Computed values

Crystal, System, Theory, Remark, Result
He + Ru system (two neutral atoms in free space), "lowest electronic state found, positive if the Ru end is positive", scalar-relativistic r2SCAN, -, dipole moment with the atoms 1.3 Å apart 0.73 D; dipole moment with the atoms 1.4 Å apart 0.64 D; dipole moment with the atoms 1.5 Å apart 0.55 D; dipole moment with the atoms 1.6 Å apart 0.46 D; dipole moment with the atoms 1.8 Å apart -1.88 D; dipole moment with the atoms 2 Å apart -1.65 D
C + Pt system (two neutral atoms in free space), "lowest electronic state found, positive if the Pt end is positive", scalar-relativistic r2SCAN, -, dipole moment with the atoms 1.1 Å apart -1.00 D; dipole moment with the atoms 1.2 Å apart -0.33 D; dipole moment with the atoms 1.3 Å apart 0.21 D; dipole moment with the atoms 1.4 Å apart 0.62 D; dipole moment with the atoms 1.5 Å apart 0.91 D
S + Ba system (two neutral atoms in free space), "lowest electronic state found, positive if the Ba end is positive", scalar-relativistic r2SCAN, -, dipole moment with the atoms 0.25 Å apart 0.35 D; dipole moment with the atoms 0.3 Å apart -2.07 D; dipole moment with the atoms 0.35 Å apart -5.07 D; dipole moment with the atoms 0.4 Å apart -5.08 D; dipole moment with the atoms 0.45 Å apart -5.01 D; dipole moment with the atoms 0.5 Å apart -2.69 D
gaseous IrO2Br, name: bromodioxoiridium, ωB97M-V without VV10//ωB97X-D3(BJ), -, permanent electric dipole moment 0.04 D
gaseous ReCp(CO)2(PMe3), -, PBE0-D3(BJ), -, permanent electric dipole moment 4.96 D; ε_HOMO -5.85 eV; calculated ΔE_HOMO-LUMO 5.43 eV; ZPE correction to the electronic energy 570.6 kJ/mol; S⦵(298 K) 533 J/(mol K); harmonic IR peak position of the most intense band 1981 1/cm
gaseous GaCpCl2, -, PBE0-D3(BJ), -, permanent electric dipole moment 2.84 D; ε_HOMO -7.42 eV; calculated ΔE_HOMO-LUMO 6.04 eV; ZPE correction to the electronic energy 225.7 kJ/mol; S⦵(298 K) 398 J/(mol K); harmonic IR peak position of the most intense band 792 1/cm
gaseous Zn(CH2Ph)Cl, -, PBE0-D3(BJ), -, permanent electric dipole moment 2.36 D; ε_HOMO -6.72 eV; calculated ΔE_HOMO-LUMO 5.77 eV; ZPE correction to the electronic energy 313.9 kJ/mol; S⦵(298 K) 400 J/(mol K); harmonic IR peak position of the most intense band 486 1/cm
Be + Tl system (two neutral atoms in free space), "lowest electronic state found, positive if the Tl end is positive", scalar-relativistic r2SCAN, -, dipole moment with the atoms 0.45 Å apart -0.55 D; dipole moment with the atoms 0.5 Å apart -0.57 D; dipole moment with the atoms 0.6 Å apart -1.15 D; dipole moment with the atoms 0.7 Å apart -1.34 D; dipole moment with the atoms 0.8 Å apart -0.52 D; dipole moment with the atoms 0.9 Å apart 0.02 D
gaseous RuH(SiHCl2)(C2H5)Cp(CO), -, ωB97X-D3(BJ), -, magnitude of the dipole moment 4.58 D
Rb + Lu system (two neutral atoms in free space), "lowest electronic state found, positive if the Lu end is positive", scalar-relativistic r2SCAN, -, dipole moment with the atoms 0.35 Å apart -1.47 D; dipole moment with the atoms 0.4 Å apart 1.04 D; dipole moment with the atoms 0.45 Å apart 1.67 D; dipole moment with the atoms 0.5 Å apart 0.20 D; dipole moment with the atoms 0.6 Å apart -3.69 D; dipole moment with the atoms 0.7 Å apart -3.96 D
gaseous Si(OMe)3(OAc), name: (acetato)trimethoxysilane, ωB97M-V without VV10//ωB97X-D3(BJ), -, permanent electric dipole moment 1.33 D
gaseous RuCp(SiH3)(CO), name: carbonyl(cyclopentadienyl)(silyl)ruthenium, ωB97M-V without VV10//ωB97X-D3(BJ), -, permanent electric dipole moment 2.48 D
gaseous InF3(thf), thf: tetrahydrofuran, PBE0-D3(BJ), -, permanent electric dipole moment 6.74 D; ε_HOMO -9.19 eV; calculated ΔE_HOMO-LUMO 7.42 eV; ZPE correction to the electronic energy 327.1 kJ/mol; S⦵(298 K) 457 J/(mol K); harmonic IR peak position of the most intense band 606 1/cm
gaseous C2H5Cl, name: chloroethane, ωB97M-V without VV10//ωB97X-D3(BJ), -, permanent electric dipole moment 2.08 D; isotropic static electronic polarizability 6.29 Å^3
gaseous In(guan), "guan: N,N'-diisopropyl-2-dimethylamidoguanidinato", PBE0-D3(BJ), -, permanent electric dipole moment 3.05 D; ε_HOMO -5.48 eV; calculated ΔE_HOMO-LUMO 4.52 eV; ZPE correction to the electronic energy 758.5 kJ/mol; S⦵(298 K) 548 J/(mol K); harmonic IR peak position of the most intense band 1524 1/cm
gaseous Ni(C10H20N3S2)2 (C10H20N3S2 has SMILES CCN(CC)C(=S)N=C([S-])N(CC)CC), "from the crystal with space group P-1, 2 formula units per primitive cell", rev-vdW-DF2, -, dipole moment magnitude 0.01 D; average Ni–S bond length 2.158 Å
gaseous MoH(OSi(OSiH3)3)Cl4, -, ωB97X-V, "a species has a lower, rearranged form", magnitude of the dipole moment 1.69 D
Xe + Hf system (two neutral atoms in free space), "lowest electronic state found, positive if the Hf end is positive", scalar-relativistic r2SCAN, -, dipole moment with the atoms 2.6 Å apart -2.57 D; dipole moment with the atoms 2.8 Å apart -2.37 D; dipole moment with the atoms 3 Å apart -2.04 D; dipole moment with the atoms 3.25 Å apart -1.56 D; dipole moment with the atoms 3.5 Å apart -1.11 D
gaseous ZnEt2(OH2), -, PBE0-D3(BJ), -, permanent electric dipole moment 2.29 D; ε_HOMO -6.22 eV; calculated ΔE_HOMO-LUMO 5.55 eV; ZPE correction to the electronic energy 401.2 kJ/mol; S⦵(298 K) 431 J/(mol K); harmonic IR peak position of the most intense band 243 1/cm
gaseous LaCp2(nPr), -, PBE0-D3(BJ), -, permanent electric dipole moment 0.31 D; ε_HOMO -5.47 eV; calculated ΔE_HOMO-LUMO 4.31 eV; ZPE correction to the electronic energy 675.5 kJ/mol; S⦵(298 K) 532 J/(mol K); harmonic IR peak position of the most intense band 783 1/cm
F + Rb system (two neutral atoms in free space), "lowest electronic state found, positive if the Rb end is positive", scalar-relativistic r2SCAN, -, dipole moment with the atoms 0.15 Å apart 0.55 D; dipole moment with the atoms 0.2 Å apart 0.34 D; dipole moment with the atoms 0.25 Å apart -0.46 D; dipole moment with the atoms 0.3 Å apart -0.10 D; dipole moment with the atoms 0.35 Å apart 1.89 D; dipole moment with the atoms 0.4 Å apart 2.33 D
gaseous CFClBr2, name: dibromochlorofluoromethane, ωB97M-V without VV10//ωB97X-D3(BJ), -, permanent electric dipole moment 0.54 D; isotropic static electronic polarizability 10.7 Å^3
gaseous BBr2NHNH2, -, ωB97X-D3(BJ), -, magnitude of the dipole moment 1.60 D
Be + Pd system (two neutral atoms in free space), "lowest electronic state found, positive if the Pd end is positive", scalar-relativistic r2SCAN, -, dipole moment with the atoms 1.5 Å apart 0.92 D; dipole moment with the atoms 1.6 Å apart 0.85 D